| Compound | Space group | Case | Method | Remark | Result |
|---|---|---|---|---|---|
| Be | P6_3/mmc | fully relaxed (10-10)[-12-10] shear deformation | r²SCAN | - | true stress in shear at 1.4% strain 2.06 GPa; true stress in shear at 3.5% strain 5.05 GPa; true stress in shear at 7% strain 9.45 GPa; true stress in shear at 10.5% strain 12.7 GPa; true stress in shear at 12.2% strain 13.7 GPa; true stress in shear at 14% strain 14.3 GPa |
| amorphous SiO2 with a surface OH density of 4.1 nm⁻² | - | band of the symmetric N-C stretch of CH3 bonded to N (one mode per cell) at the reacting site before the step O-H* + O-SiMe2(NMe2)* → (O)2SiMe2* + HNMe2 (earlier: SiMe2(NMe2)2 binds at O-H and loses NMe2 as HNMe2), 1.5 nm² surface cell | PBEsol | one small patch, and a learned potential made the glass | d_avg of the bonds involved in the stretching mode 1.467 Å |
| reaction CHCHCC* → C2H2* + C2* on Al/Cu-terminated η2-CuAl(001) (axes b < c < a) | - | - | r2SCAN+rVV10//rev-vdW-DF2 | the same calculation in rev-vdW-DF2 missed its lab check | intrinsic activation energy of the surface step, from the adsorbed reactant 1.07 eV |
| fluorinated β-Ga2O3(010), with 2.9 terminal F and 8.7 bridging F per nm² | - | band of the antisymmetric Ga-F stretch of F bonded to two Ga (4 modes per cell), 1.4 nm² cell | rev-vdW-DF2 | such values missed their lab check in r2SCAN+rVV10 | intensity-weighted mean harmonic frequency 519 cm⁻¹ |